Crystal, Case, Theory, Remark, vL along c at constant D [km s⁻¹]
wurtzite ZnO with 25% Ca on the cation sublattice, "(0001) epitaxial film, -2% biaxial strain, alloy modeled by one Zn36Ca12O48 SQS", r²SCAN+rVV10, not checked against measurements, 6.19
wurtzite-type Al0.67Sc0.33N with calcium substituted on 4.17% and hafnium on 4.17% of the cation sites, "relaxed lattice parameters and positions (zero stress), one Al28Sc16Hf2Ca2N48 SQS, no configurational averaging", r²SCAN, -, 8.11